[r2SCAN+SOC] NaSi [C2/c, no. 15]: undoped Seebeck coefficient (900 K) = -275 μV/K
[r2SCAN+rVV10] Cs6CaS4 [P6_3mc, no. 186]: rms displacement at 298 K (Cs, c) = 0.188 Å, rms displacement at 298 K (Cs, perpendicular to c) = 0.170 Å, rms displacement at 298 K (Ca, c) = 0.143 Å, rms displacement at 298 K (Ca, perpendicular to c) = 0.129 Å, rms displacement at 298 K (S, c) = 0.165 Å, rms displacement at 298 K (S, perpendicular to c) = 0.152 Å
[HSE06+SOC] Gd2S3-type Sc2O3, hole carriers: highest power factor over relaxation time (300 K) = 24 ×10¹⁰ W/(m K² s), highest power factor over relaxation time (600 K) = 36 ×10¹⁰ W/(m K² s), highest power factor over relaxation time (900 K) = 42 ×10¹⁰ W/(m K² s)
[DFT-r2SCAN] YCd3 [Cmcm, no. 63]: resistivity at 300 K = 19.0 μΩ cm